Computed values

According to DFT-PBEsol, the band of the antisymmetric Si-O stretch of O bonded to two Si (one mode per cell) at the reacting site after the step O-H* + Si(nPr)Cl3 → O-Si(nPr)Cl2* + HCl on a-SiO₂ surface at a coverage of 4.1 OH/nm² (supercell cross-section 1.5 nm²) (remark: one small patch, and a learned potential made the glass; the product may have lower forms) has a mean length of the stretching bonds of 1.622 Å.

At the r2SCAN ΔSCF on r2SCAN+rVV10 geometries level, an N atom (bonded to 3 H, and to Ga of the surface; donating an H bond to O) of intact adsorbed NH3 on a-InGaZnO₄ with OH coverage of 6.9 nm⁻² (0.86 nm⁻² coverage) (remark: its lab check passed, but had no case like this; one small patch, and a learned potential made the glass; the surface is metastable, as it has a lower form) shows a core-level N 1s binding energy (from the vacuum level of the adsorbate-free surface, calibrated to one measured line) of 405.36 eV.

At the RPBE//r2SCAN+rVV10 level, an inhibitor layer of isopropanol (bound by iPrOH → C3H7O* + ½ H2) on pristine Mo(110) (simulation cell cross-section 1.54 nm²) (remark: r2SCAN+rVV10 missed its lab check on layers' densities and losses) shows a reaction energy per added molecule (from 0 to 0.7 per nm²) of -0.90 eV, a reaction energy per added molecule (from 0.7 to 1.3 per nm²) of -0.88 eV, a reaction energy per added molecule (from 1.3 to 2 per nm²) of -0.82 eV, a reaction energy per added molecule (from 2 to 2.6 per nm²) of -0.67 eV and a reaction energy per added molecule (from 2.6 to 3.3 per nm²) of -0.02 eV.